Simulation summary

Zn (P63/mmc), cleavage on the (11-20) plane, with a stepped cut in a cell of 4.52 × 9.84 Å; r2SCAN+rVV10 on r2SCAN geometries (remark: not checked against measurements; may depend on the slab's thickness); relaxed work of separation W_sep for the lowest-energy structure found with r2SCAN (both surfaces combined): 2.07 J m-2
HfB2 (P6/mmm), (0001) cleavage, AlB2-type lattice, fracture surfaces ending in B and Hf respectively, their top layers 1.74 Å apart in the bulk; r2SCAN (remark: not checked against measurements; r2SCAN probably overstates the clean faces' magnetism); relaxed work of separation W_sep in the 1×1 surface cell (both surfaces combined): 8.26 J m-2; sum of the unrelaxed surface energies of the two cleavage faces (γ1 + γ2): 8.48 J m-2; ideal cleavage strength (rigid separation): 52.1 GPa; opening displacement at peak traction: 0.67 Å; rigid W_sep per broken bond: 0.75 eV